Calculated properties

Q: What does r²SCAN, of the electrons alone, at long wavelengths give for Na5Li4Ta3S12 in P2/c?
A: The optical index n is 2.400 and the linear birefringence is 0.373.

Task: estimate the r²SCAN, of the electrons alone, at long wavelengths result for CsTaWO6 in R3m.
Answer: optical index n 2.177 and linear birefringence 0.153

Q: What does r²SCAN, of the electrons alone, at long wavelengths give for BiAsTe2S in P3m1?
A: The optical index n is 4.723 and the linear birefringence is 1.803.

Task: estimate the r²SCAN, of the electrons alone, at long wavelengths result for potassium plumbate in Cmc2_1.
Answer: optical index n 1.852 and linear birefringence 0.275